Calculated properties

At the GFN1-xTB (tight binding) level, ordered Sn$_{0.25}$Si$_{0.25}$Ge$_{0.5}$ (I-42d, tetragonal) (-3% biaxial strain in the (001) plane, other dimensions held) shows an energy relative to the unstrained cell of 25.01 meV/atom and a mean in-plane stress, positive in tension of -5.691 GPa.
At the GGA-PBE level, SnGeSi2O8 (Pm) (-2% biaxial strain in the (010) plane) shows an energy relative to the unstrained cell of 10.22 meV/atom and a mean in-plane stress, positive in tension of -8.636 GPa.
At the GGA-PBEsol level, PTO (R3m, rhombohedral) (-2% uniaxial strain along [0001]) shows an energy relative to the unstrained cell of 3.111 meV/atom and a uniaxial stress, positive in tension of -3.838 GPa.
According to PET-MAD-S 1.6 (machine-learned potential), B2 ruthenium aluminide (Pm-3m, cubic) (-1.6% uniaxial strain along [001]) has an energy relative to the unstrained cell of 2.534 meV/atom and a uniaxial stress, positive in tension of -3.881 GPa.
At the GGA-PBEsol level, stannite silver zinc tin sulfide (+1.5% biaxial strain in the (110) plane, other dimensions held) shows an energy relative to the unstrained cell of 4.350 meV/atom and a mean in-plane stress, positive in tension of 2.142 GPa.
According to PBE+D3(BJ), ordered SnS$_{1.75}$Se$_{0.25}$ (P3m1, trigonal) (+2.4% biaxial strain in the (0001) plane) has an energy relative to the unstrained cell of 10.79 meV/atom and a mean in-plane stress, positive in tension of 3.079 GPa.
At the Stillinger-Weber (force field) level, CdHg$_{2}$Zn$_{2}$S$_{5}$ (Imm2, orthorhombic) (-0.75% biaxial strain in the (010) plane) shows an energy relative to the unstrained cell of 0.964 meV/atom and a mean in-plane stress, positive in tension of -0.898 GPa.
According to LDA, GaPO4 (I-4) (+3.6% uniaxial strain along [110], other dimensions held) has an energy relative to the unstrained cell of 2.273 meV/atom and a uniaxial stress, positive in tension of 1.503 GPa.
According to GFN1-xTB (tight binding), Sn$_{2}$PbSi$_{5}$ (Cmm2, orthorhombic) (-2% biaxial strain in the (001) plane) (remark: doubtful: it relaxed to a cell whose proportions differ from the given one's by over 8%) has an energy relative to the unstrained cell of 6.550 meV/atom and a mean in-plane stress, positive in tension of -1.952 GPa.
At the HSE level, Y$_{2}$ScAlN$_{4}$ (R-3m, rhombohedral) (+1.5% biaxial strain in the (10-10) plane) (remark: doubtful: it includes the strain energy of another functional's geometry) shows an energy relative to the unstrained cell of 11.08 meV/atom.
According to PET-OMat-S (machine-learned potential), AlBNP (P3m1, trigonal) (+1% biaxial strain in the (0001) plane) has an energy relative to the unstrained cell of 2.874 meV/atom and a mean in-plane stress, positive in tension of 3.829 GPa.
At the PET-OMat-S (machine-learned potential) level, a two-dimensional crystal of HfTaSe$_{4}$ (-1% biaxial strain in its plane) shows an energy relative to the unstrained cell of 2.075 meV/atom and a mean in-plane stress, positive in tension of -0.898 N/m.
According to SevenNet-0 (machine-learned potential), a two-dimensional crystal of SnGeHf$_{2}$O$_{6}$ (+1.5% biaxial strain in its plane) has an energy relative to the unstrained cell of 3.950 meV/atom and a mean in-plane stress, positive in tension of 1.662 N/m.
At the r2SCAN+D3(BJ) level, a two-dimensional crystal of WSeTe (+2% biaxial strain in its plane) shows an energy relative to the unstrained cell of 10.82 meV/atom and a mean in-plane stress, positive in tension of 2.468 N/m.
According to GGA-PBE, magnesium cobaltite (Pmmn, orthorhombic) (-3.6% biaxial strain in the (100) plane, other dimensions held) has an energy relative to the unstrained cell of 32.97 meV/atom and a mean in-plane stress, positive in tension of -16.23 GPa.
At the GGA-PBE level, a two-dimensional crystal of boron nitride (-0.75% biaxial strain in its plane) shows an energy relative to the unstrained cell of 3.957 meV/atom and a mean in-plane stress, positive in tension of -2.767 N/m.
At the GFN1-xTB (tight binding) level, ordered InP$_{0.625}$As$_{0.375}$ (Pm, monoclinic) (+2.4% uniaxial strain along [100]) shows an energy relative to the unstrained cell of 4.268 meV/atom and a uniaxial stress, positive in tension of 2.142 GPa.
At the GGA-PBEsol level, TaNb$_{3}$AsP$_{3}$ (Cm, monoclinic) (+3% biaxial strain in the (001) plane) shows an energy relative to the unstrained cell of 27.72 meV/atom and a mean in-plane stress, positive in tension of 9.218 GPa.
At the GFN1-xTB (tight binding) level, ordered Sn$_{0.125}$Ge$_{0.75}$Si$_{0.125}$ (P3m1, trigonal) (+1.5% uniaxial strain along [0001]) shows an energy relative to the unstrained cell of 1.802 meV/atom and a uniaxial stress, positive in tension of 1.533 GPa.
According to MACE-MPA-0+D3(BJ) (machine-learned potential), monoclinic gallium(III) oxide (+4.5% biaxial strain in the (001) plane, other dimensions held) has an energy relative to the unstrained cell of 46.37 meV/atom and a mean in-plane stress, positive in tension of 14.09 GPa.
At the GGA-PBE level, ordered Ge$_{0.625}$Si$_{0.375}$ (P3m1, trigonal) (+0.5% uniaxial strain along [11-20]) shows an energy relative to the unstrained cell of 0.223 meV/atom and a uniaxial stress, positive in tension of 0.670 GPa.
At the WC level, alpha-LiAlO2 (R-3m) (+0.5% biaxial strain in the (0001) plane) shows an energy relative to the unstrained cell of 0.611 meV/atom and a mean in-plane stress, positive in tension of 2.345 GPa.
According to MACE-MPA-0+D3(BJ) (machine-learned potential), trigonal tellurium (P3$_{1}$21, trigonal) (-1.5% uniaxial strain along [11-20]) (remark: doubtful: it relaxed to a cell whose proportions differ from the given one's by over 8%) has an energy relative to the unstrained cell of 0.436 meV/atom and a uniaxial stress, positive in tension of -0.296 GPa.
At the MACE-MPA-0 (machine-learned potential) level, InGaTeSe (Ima2, orthorhombic) (+2% uniaxial strain along [100], other dimensions held) shows an energy relative to the unstrained cell of 2.262 meV/atom and a uniaxial stress, positive in tension of 1.211 GPa.